First-principles data

* Cd₂Hg₂SeTe₃ in P4̄m2, Zn on the Hg site, 1 in 8: hybrid DFT (HSE06) calculated width of the largest electronic gap close to E_F 0.634 eV, calculated energy of the lowest unoccupied state relative to the highest occupied state 0.634 eV
* LuOBr, Te on the Br site in a sheet, 12.5% Te: hybrid DFT (HSE06) calculated width of the largest electronic gap close to E_F 2.260 eV, calculated energy of the lowest unoccupied state relative to the highest occupied state 0.000 eV
* Sn2Pt2S7Te in Cm: evGW0@r²SCAN calculated width of the largest electronic gap close to E_F 1.447 eV, calculated energy of the lowest unoccupied state relative to the highest occupied state 1.447 eV
* Mg₂Pb₅S₇ in C2/m, neutral S self-interstitial, 42-atom cell: hybrid DFT (HSE06) calculated width of the largest electronic gap close to E_F 0.723 eV, calculated energy of the lowest unoccupied state relative to the highest occupied state 0.723 eV